When KNiFe2Cl8 (C2/m) is calculated with r2SCAN+U+rVV10, the cell volume per atom is 25 A^3/atom.